Simulation summary

* La4S2TeSeH4 in C2/m: optB86b-vdW calculated Eg (direct) 2.048 eV
* LiZrIrSn intermetallic in F-43m: r2SCAN+D3(BJ) electron effective mass m* 0.53 mₑ